First-principles data

| Compound | Symmetry | System | Method | Remark | Result |
|---|---|---|---|---|---|
| zero-bias MIM junction of FE Hf₀.₅Zr₀.₅O₂(001) (Pca2_1) with W(110) on both sides | - | 8 cation planes thick, ordered alloy, bcc W strained to fit the film, abrupt single-domain model, polarization counted from cubic fluorite, with 1/2 O removed and 1/2 N added for each outermost cation at its top interface, polarized toward the top interface | r2SCAN+rVV10 | not checked against measurements | out-of-plane polarization change ΔPz from cubic fluorite to the film-center structure at zero field 52.2 μC cm⁻²; D (mid-film) 51.5 μC cm⁻²; εzz at the film center (relative to bulk at the same in-plane lattice) 0.0 %; mean out-of-plane polar cation–anion off-centring in the bulk material 0.29 Å |
| ZnSe | F-43m | interstitial Na atom at an intrinsic stacking fault (ISF) on (111), q = +1 | HSE06 on r2SCAN geometries | not checked against measurements | minimum segregation energy over sites in the planar fault, for the side of the polar fault on which the defect has the lower energy, negative if bound to the fault -0.329 eV |
| SrZn₅ | Pnma | r2SCAN-optimized geometry with lattice parameters b < c < a | PBEsol + Boltzmann transport with a constant mean free path | the same calculation in r2SCAN missed its lab check; a component's sign depends on the scattering that is assumed | ordinary low-field Hall coefficient RH for B ∥ a at 295 K (negative for electrons) 3.07 ×10⁻¹⁰ m³/C; low-field Hall coefficient R0 for H ∥ b at T = 295 K 1.84 ×10⁻¹⁰ m³/C; initial slope dρ_H/dB of the ordinary Hall resistivity at 295 K for B ∥ c (negative if electron-like) 3.10 ×10⁻¹⁰ m³/C; ordinary Hall coefficient R0 in the weak-field limit at 295 K, averaged over directions (negative for electron-like carriers) 2.67 ×10⁻¹⁰ m³/C |
| gas-phase ion-pair formation e⁻ + TaMe2 → TaMe⁺ + CH3⁻ + e⁻ | - | - | PBE0-D3(BJ)//ωB97X-D3(BJ) | not checked against measurements | thermochemical threshold Eth(0 K) 9.90 eV |
| Cu₂O | Pn-3m | Hf_{Cu} center | DFT-HSE06 | this charge state isn't settled | Hf–O nearest-neighbour bond length for charge +3 1.99 Å; distance of the Hf atom from the lattice site, charge +3 1.28 Å; Hf–O nearest-neighbour bond length for charge +1 1.97 Å; distance of the Hf atom from the lattice site, charge +1 1.62 Å |
| amorphous InGaZnO4 (cooled at 3 K/ps) | - | Ga atom (bonded to 5 O; to 4 O without the defect; 3.99 Å from the defect) at interstitial H (charge -1; as H on metal; nearest metals In at 1.9 Å, Zn at 1.9 Å, Zn at 2.5 Å, In at 3.2 Å and In at 3.3 Å) | HSE06 on r2SCAN geometries | such values missed their lab check; a learned potential made the glass; usually not the lowest form at this charge; includes a lasting rearrangement of the glass | nuclear quadrupole coupling constant C_Q of ⁷¹Ga 10.9 MHz |
| gaseous SiF3(OCH2CF3) | - | name: trifluoro(2,2,2-trifluoroethoxy)silane | ωB97M-V//ωB97X-D3(BJ) | not checked against measurements | vertical IE 12.51 eV; adiabatic ionization energy 11.34 eV |
| the gas-phase reaction Si(OtBu)4 → Si(OtBu)3 + OtBu | - | - | ωB97M-V//PBE0-D3(BJ) | not checked against measurements | bond dissociation energy at 298 K (as an enthalpy) 542.9 kJ/mol; reaction Gibbs free energy at 298 K and 1 bar 475 kJ/mol; reaction Gibbs free energy at 500 K and 1 bar 428 kJ/mol; reaction Gibbs free energy at 700 K and 1 bar 380 kJ/mol |